First-principles data

Task: estimate the PET-OMat-S (machine-learned potential) result for Al2SbCl (space group R-3m).
Answer: E_f -0.15 eV atom⁻¹